Computed values

Within DD-PBE0 on HSE06 geometries, niobium replacing gallium (NbGa) in GaN (charge 0, spin 1, about C3v symmetry, nucleus: Ga with 4 N at 1.93 to 1.96 Å, 3.32 Å from the atom with the most spin, mean of 3 alike) is found to have a quadrupole coupling eQVzz/h of ⁶⁹Ga of -5.04 MHz and a net spin on the atom (in its Voronoi cell) of 0.013 electrons. Within r²SCAN on HSE06 geometries, a pair made of calcium replacing gallium and tin replacing gallium (CaGa–SnGa) in β-Ga2O3 (space group C2/m) (charge +1, spin 1/2, on the Ga site with 6 O at a mean 2.00 Å and the Ga site with 6 O at a mean 2.00 Å, about C1 symmetry, nucleus: Ga with 6 O at 1.94 to 2.08 Å, 4.38 Å from the atom with the most spin) is found to have a quadrupole coupling eQVzz/h of ⁶⁹Ga of 11.1 MHz and a net spin on the atom (in its Voronoi cell) of 0.000 electrons.